Computed values

Formula, Space group, Case, experiment, Method, Remark, Result
CoNi3Si4, R3, -, -, r2SCAN, -, atomic volume 11 Å^3/atom
TiPtTe₄, P2/m, -, -, PBE, doubtful: it includes the strain energy of another functional's geometry, E_form -0.5 eV atom⁻¹
MnCuB₈, C2/m, -, -, PBE, doubtful: it includes the strain energy of another functional's geometry, E_form 0.2 eV atom⁻¹
NbTaSi₂, P4/mmm, -, -, r²SCAN+rVV10, -, E_form -0.1 eV atom⁻¹
Pb9TiO11, P4, -0.75% biaxial strain in the (001) plane, -, LDA, -, electron band mass 0.47 m_e
AlBN₂, P3m1, -1.6% equibiaxial strain in (0001), -, SCAN, -, strain energy Es 8.384 meV per atom; ⟨σ∥⟩ (tension positive) -10.08 GPa
Ni2AlAs, Pmn21, -, -, r2SCAN, -, E_form -0.4 eV atom⁻¹
ScSn₂VO₆, P4/mmm, -, -, PBE, -, ρ_calc 5.649 g/cm^3; avg. NN distance rNN 2.088 angstrom; lattice parameter a 4.006 angstrom; cell parameter along the c axis 7.863 angstrom; average nearest-neighbor distance at the 12-coordinate Sn site 2.820 angstrom
Pb₈S₆SeTe, R-3m, uniaxial strain ε = -0.5% along [0001], -, PBE, -, calculated smallest direct gap 0.509 eV
Fe₃Mn, R-3m, -, -, MACE-MPA-0 (machine-learned potential), -, bulk elastic modulus 128 GPa
Nb2O5, Pmmn, -, "Nb2O5 (orthorhombic, Pbam): band gap = 3.5 eV", r2SCAN, -, calculated smallest direct gap 3.374 eV
Ti₄MoN₅, R-3m, uniaxial strain ε = +3% along [0001], -, PBEsol, -, mean strain normal to the load axis -0.876 %
In₂GaP₂As, Imm2, -, -, LDA, -, electron band mass 0.04 m_e
NaVOSe, Pmm2, -, -, PBEsol, -, atomic volume 19 Å^3/atom
ZrSnGe₃SiN₈, Pm, -, -, optB88-vdW, -, atomic volume 14 Å^3/atom
W2Se3Te, P3m1, +2% biaxial strain in the (0001) plane, -, optB88-vdW, -, electron band mass 0.49 m_e
YTi3N4, Pm-3m, -, -, PBE, -, bulk elastic modulus 230 GPa
Li2AgNbO4, P-6m2, -, -, MACE-MPA-0 (machine-learned potential), without LO-TO splitting, ω_max(Γ) 694 cm⁻¹
2H-WSe2, P63/mmc, "-4.5% uniaxial strain along [0001], other dimensions held", -, PET-OMat-S+D3(BJ) (machine-learned potential), -, strain energy Es 10.31 meV per atom; σ_uniaxial (tensile > 0) -4.236 GPa
CuGaSe₂, P4/mmm, -, -, PBEsol, -, electronic DOS in a window of about ±0.2 eV centered on the Fermi energy 0.397 states/eV per atom; ⟨vF⟩ 7.689 10⁵ m/s
Hf₂Zr₂Si₃Ge, Pm, -1.2% equibiaxial strain in (001), -, PBEsol, -, longest Zr–X distance (X = first-shell neighbor) 2.971 angstrom; ε⊥ (normal to the (001) plane) 1.145 %
BaCaHf₂O₆, P4/mmm, -, -, PBEsol, -, Hill shear modulus 95.16 GPa; aggregate Young's modulus Y (VRH) 241.6 GPa; C11 362.1 GPa; C12 85.52 GPa; C13 77.75 GPa
HfZrTaN₃, P-3m1, -, -, PBEsol, -, electronic DOS in a window of about ±0.4 eV centered on the Fermi energy 0.331 states/eV per atom
LiNbO3-type MgSnO₃, -, -3% axial strain along [0001] at fixed cross-section, -, PBEsol, -, strain energy Es 8.868 meV per atom; σ_uniaxial (tensile > 0) -8.178 GPa
Cd₃SSeTe, P3m1, -, -, Stillinger-Weber (force field), -, atomic volume 29 Å^3/atom
CaZn₃Se₄, Amm2, -, -, PBE, -, E_form -0.9 eV atom⁻¹
NbWTe₄, -, isolated sheet, -, rev-vdW-DF2, -, WF 5.2 eV
Sb₄Se₃Te₃, -, "isolated sheet, ε_biax = -3% in plane", -, rSCAN, -, electron affinity (EA) 4.5 eV
Co₄GeSi₃, R3, 1.5 GPa, -, GFN1-xTB (tight binding), without LO-TO splitting, ω_max(Γ) 419 cm⁻¹
KLiTa₂O₆, R3, -, -, PBE, -, E_form -2.8 eV atom⁻¹
GaAl₂P₃, C222, -1% equibiaxial strain in (010), -, GFN1-xTB (tight binding), -, atomic volume 22 Å^3/atom
Ta₅NbN₆, P-6, -, -, PBE, -, atomic volume 12 Å^3/atom